When N in an interstitial position in orthorhombic Ca3Pt3Ga [No. 63] is calculated with r2SCAN meta-GGA, the binding energy of an extra nitrogen atom to the host lattice is 0.01 eV, the relaxation volume of one N interstitial is 1.7 Å³ and the change in total cell magnetisation on addition of one nitrogen atom is 0.00 Bohr magnetons.
When a native N interstitial in hexagonal MoN2 [No. 187] is calculated with r2SCAN meta-GGA, the binding energy of an extra nitrogen atom to the host lattice is -6.15 eV, the relaxation volume of one N interstitial is 10.0 Å³ and the change in total cell magnetisation on addition of one nitrogen atom is 1 Bohr magnetons.
We ran r2SCAN meta-GGA on N in an interstitial position in tetragonal Fe3AlSi2 [No. 123] and found that its binding energy of an extra nitrogen atom to the host lattice is -0.56 eV, its relaxation volume of one N interstitial is 8.0 Å³ and its change in total cell magnetisation on addition of one nitrogen atom is 0.00 Bohr magnetons.
When N in an interstitial position in tetragonal Ta5Ga2Si [No. 140] is calculated with r2SCAN meta-GGA, the binding energy of an extra nitrogen atom to the host lattice is 0.79 eV and the relaxation volume of one N interstitial is 9.8 Å³.